MgScZr2, film, in (110) orientation,, about 9 Å thick; v2-sregTM; work function Φ 3.69 eV
SrIrZn2 in R-3m, (11-20)-oriented surface, 10.7 Å film; LDA; work function Φ 3.82 eV
Ta4W5Mo in P4/mmm, (110)-oriented surface, 9.0 Å film; r²SCAN; work function Φ 4.74 eV
Au3Cu in I4/mmm, (100)-oriented surface, 4.0 Å film; HSE12s; work function Φ 5.01 eV
YZrBi in P4/nmm, (100)-oriented surface, 6.5 Å film; N12; work function Φ 3.34 eV
HfNb2Mo8 in C2/m, (100)-oriented surface, 7.8 Å film; r²SCAN; work function Φ 3.90 eV
YAg2Al2 in P4/nmm, (110) surface, 8.5 Å film; LDA; work function Φ 4.34 eV
ZrNi5B2 in Immm, (100)-oriented surface, 8.4 Å film; HISS; work function Φ 4.37 eV
CoPtSe4 in P2/m, nanosheet, 3 layers; optPBE-vdW; work function Φ 5.69 eV
Np2Se5 in P4_2/nmc, (001)-oriented surface, 15.5 Å film; GGA-PBEsol; work function Φ 4.39 eV
Y3Cu in P4/mmm, (110)-oriented surface, 12.2 Å film; SOGGA; work function Φ 2.92 eV
MnAu2Zn, film, in (110) orientation,, about 9 Å thick, with Pt for the outermost Au; GAM; work function Φ 4.46 eV
SrRhZn, film, in (100) orientation,, about 9 Å thick (on the ordered crystal's own axes), with Co for the outermost Rh; HSE12s; work function Φ 3.00 eV
Ca3Pd2Ag in P4/mmm, (110)-oriented surface, 5.0 Å film; HISS; work function Φ 2.59 eV
rutile ruthenium(IV) oxide, (100)-oriented surface, 8.9 Å film; GGA-PBEsol; work function Φ 5.64 eV; vs expt.: RuO2 (P42/mnm): work function 5 eV (approximate, electrode)
Hf4PdCu in P4/mmm, (110)-oriented surface, 4.5 Å film; HSE; work function Φ 3.83 eV